With HISS, we obtain for NbVO5(010) [P21/m, no. 11] (3.7 Å film) an electron affinity χ of 4.16 eV.
With DFT-r2SCAN, we obtain for a neutral fluorine vacancy in Fr3IrF6 [Fm-3m, no. 225] (30-atom cell) (remark: doubtful: differences from other cells or methods may come from unequal k-meshes, smearings or other settings) a largest on-site spin moment of 0.482 μB.
With DFT-PBEsol, we obtain for K4ZnAs2 [R-3m, no. 166] a highest Gamma-point phonon wavenumber of the calculated cell of 324.0 cm-1.
With DFT-HSE06, we obtain for the (110) surface of MnO2 [I4/m] (13.7 Å film) (remark: not the ground state) a largest on-site spin moment of 2.775 μB.
Calculations on NaO4I [C2/c] with DFT-r2SCAN yield a shortest interatomic distance of 1.779 Å.
Calculations on neutral aluminum on the gallium site (site 2 of 2) in Ga6AlSb7 [R3, no. 146] (28-atom cell, from the pure elements) with DFT-HSE06 (remark: doubtful: it includes the strain energy of another functional's geometry) yield a ΔEf of -0.06 eV.
Calculations on Cl substituting for Se in Y3Se2 [P-3m1] (1 in 14) with DFT-PBEsol yield an electronic DOS in a window of about ±0.4 eV centered on the Fermi energy of 0.718 states/eV per atom.
Calculations on Ag3BiO4 [P-43n] with DFT-PBEsol yield a bulk elastic modulus of 122 GPa.
Calculations on a neutral selenium vacancy (site 1 of 3) in ordered PbS0.625Se0.375 [Pmm2, no. 25] (32-atom cell, from the pure elements) with vdW-DF-cx (remark: doubtful: it includes the strain energy of another functional's geometry) yield a ΔEf of 2.38 eV.
With MACE-MPA-0+D3(BJ) (machine-learned potential), we obtain for the (010) face of magnesium orthogermanate (Mg2GeO4) [Pbam, no. 55] (18.0 Å film) a specific surface energy of 1.62 J/m^2.
Calculations on Sr5CaO6(010) [C2/m, no. 12] (10.8 Å film) with DFT-r2SCAN yield a specific surface energy of 1.26 J/m^2.
With DFT-PBEsol, we obtain for ordered CdS0.4Te0.6 [Imm2, no. 44] an average volume per atom of 30.0 Å^3/atom.
With r²SCAN+D3(BJ), we obtain for the (001) surface of IrIn2O6 [Pnnm] (13.1 Å film) a WF of 4.96 eV.
Calculations on neutral zinc on the tellurium site in ZnSb2Te [R3m, no. 160] (28-atom cell, from the pure elements) with PET-MAD-S 1.6+D3(BJ) (machine-learned potential) yield a ΔEf of 2.95 eV.
With DFT-HSE06, we obtain for Hf substituting for In in rock-salt InP [Fm-3m] (6.25% Hf) an electronic DOS in a window of about ±0.4 eV centered on the Fermi energy of 0.317 states/eV per atom.
Calculations on neutral niobium on the tantalum site (next to 6 Nb and 2 Ta) in ordered Ta0.1875Nb0.8125 [Amm2, no. 38] (32-atom cell) with DFT-HSE06 yield an electronic DOS in a window of about ±0.4 eV centered on the Fermi energy of 1.155 states/eV per atom.
Calculations on vanadium on the niobium site in Ti3NbN4 [Pm-3m, no. 221] (1 in 4) with DFT-r2SCAN yield a unit-cell edge length a of 4.264 Å, an average distance from the dopant site to its 6 nearest neighbors of 2.090 Å and a ΔV_atom/V_atom of -1.467 %.
With SevenNet-0 (machine-learned potential), we obtain for a neutral zinc vacancy (site 3 of 5) in La2Zn7Ga [P-4m2, no. 115] (30-atom cell, from the pure elements) a ΔEf of 0.64 eV.
With r²SCAN+rVV10, we obtain for neutral lead on the selenium site in MgPbSSe [P-6m2, no. 187] (32-atom cell) an average outward displacement of the defect's nearest neighbors of 0.172 Å and a max. displacement of host atoms of 0.540 Å.
With DFT-r2SCAN, we obtain for copper on the gold site in Ba2Pd4AuGe3 [P-4m2, no. 115] (1 in 4) an electronic DOS in a window of about ±0.4 eV centered on the Fermi energy of 0.506 states/eV per atom.
With PET-MAD-S 1.6 (machine-learned potential), we obtain for a neutral Pt vacancy (5-fold site) in LuPt2Si2 [P4/nmm] (30-atom cell, from the pure elements) a ΔEf of 2.95 eV.
With DFT-r2SCAN, we obtain for neutral zinc on the magnesium site in MgZn2S3 [I-4m2, no. 119] (30-atom cell) an average outward displacement of the defect's nearest neighbors of -0.078 Å and a max. displacement of host atoms of 0.078 Å.
Calculations on the (010) surface of Ca2AlNbO6 [P21/c] (5.4 Å film) with DFT-r2SCAN yield a calculated bandgap of 3.65 eV.
With r²SCAN+rVV10, we obtain for Co2Ni3Cu(0001) [P-3m1, no. 164] (18.2 Å film) a WF of 4.87 eV.